Calculated properties

Task: estimate the DFT (PBEsol) result for cobalt monogermanide (No. 194).
Answer: DOS within ~0.2 eV of EF 0.940 states/eV per atom and E − E(P213) 547.4 meV atom⁻¹

Q: What does DFT (PBE) give for Hf2Ag (No. 139)?
A: The DOS within ~0.2 eV of EF is 0.419 states/eV per atom and the average Fermi velocity is 4.551 10⁵ m/s.

Task: estimate the PW91 result for HfTiN2 (No. 187) (under uniaxial strain of +2% in the [1-100] direction, other dimensions fixed).
Answer: DOS within ~0.2 eV of EF 0.267 states/eV per atom

Q: What does DFT (PBE) give for Ta2Nb3N5 (No. 71) (remark: doubtful)?
A: The DOS within ~0.2 eV of EF is 0.328 states/eV per atom.

Q: What does MS2 give for AuPbO2 (No. 194) (+1.6% [0001] uniaxial strain)?
A: The DOS within ~0.2 eV of EF is 0.368 states/eV per atom.

Q: What does PBE+D3(BJ) give for Ag5CuSb2 (Pm)?
A: The DOS within ~0.2 eV of EF is 0.244 states/eV per atom.

Q: What does r²SCAN+rVV10 give for Al2PdAu (No. 225)?
A: The DOS within ~0.2 eV of EF is 0.196 states/eV per atom, the average Fermi velocity is 13.18 10⁵ m/s, the GH is 42.04 GPa, the polycrystalline Young's modulus (Hill) is 116.2 GPa, the C11 is 186.9 GPa and the C12 is 153.2 GPa.

Task: estimate the DFT (PBEsol) result for TaMoCo6 (P4/mmm) (at 10 GPa).
Answer: DOS within ~0.2 eV of EF 0.891 states/eV per atom